First-principles data

crystal & space group & case & method & remark & net spin moment of the cell [μB] & largest spin moment on one atom [μB] \\
\hline
tetragonal spinel Mn$_{3}$O$_{4}$ & - & neutral native O interstitial (O$_{i}$), 28-atom cell & HSE06 & not the ground state & 50 & 4.083 \\
SbNiO$_{3}$ & R3 & neutral Sb vacancy defect (Vac$_{Sb}$) (site 2 of 2), 40-atom cell & r²SCAN+rVV10 & doubtful & 0.098 & 1.633 \\
K$_{6}$MnO$_{4}$ & P6$_{3}$mc & In on the Mn site (In$_{Mn}$), 1 in 4 & PBEsol & doubtful: the moment doesn't fit the electron count, so bands are partly filled on this k-mesh & 14.33 & 3.582 \\
Ge3N4 & I-43d & C substituting for N, 1 in 16 & PBE+D3(BJ) & - & 1 & 0.760 \\
Al4As3P & P-43m & neutral As interstitial, 64-atom cell & WC & - & 1 & 0.511 \\
Mg$_{2}$GeSiN$_{4}$ & Pc & Ga on the Si site (Ga$_{Si}$), 1 in 4 & PBEsol+D3(BJ) & - & 0.990 & 0.181 \\
β-Si$_{3}$N$_{4}$ & P6$_{3}$/m & neutral Si vacancy defect (Vac$_{Si}$), 28-atom cell & LDA & doubtful: the moment doesn't fit the electron count, so bands are partly filled on this k-mesh & 3.407 & 0.344 \\
HCaOCl & P6$_{3}$mc & P on the O site (P$_{O}$), 12.5% P & r2SCAN & - & 1 & 0.370 \\
Cd$_{5}$BeS$_{3}$Se$_{3}$ & P3m1 & P on the S site (P$_{S}$) (site 1 of 3), 1 in 12 & LDA & doubtful & 0.427 & 0.067 \\
rutile TiO$_{2}$ & - & Cl on the O site (Cl$_{O}$), 1 in 16 & PBE & doubtful & 0.499 & 0.164 \\
Sc$_{2}$GaAlO$_{6}$ & R3 & Pb on the Al site (Pb$_{Al}$), 1 in 4 & PBE & - & 1 & 0.223 \\
RuCo$_{3}$Al$_{4}$ & P4/mmm & neutral Co antisite on the Al site (Co$_{Al}$) (14-fold site), 32-atom cell & PBEsol & doubtful & 2.334 & 1.321 \\